Hf in siliceous MER zeolite containing 1 Ge
functional: r2SCAN-D4
E_b(H2O): 90.7 kJ/mol
mass density: 2.06 g/cm3
limiting pore diameter: 2.8 Å